Within a mean-field microkinetic model on RPBE//rev-vdW-DF2 (worse than guessing on published processes), thermal ALD of W on W(110) from WH2Cp2, then chd (doses: 10 Pa for 2 s then 100 Pa for 10 s, with 5 s purges, chd: 1,3-cyclohexadiene) (remark: this model missed its lab check; the precursor already loosens a ligand as it lands; the model has no sink for the precursor's carbon, so any that stays limits growth; no growth of W, with solid WC favoured; that may be false, as this functional puts deposition too far uphill) is found to have a net W growth per cycle (100 °C) of 0.00 atoms/nm².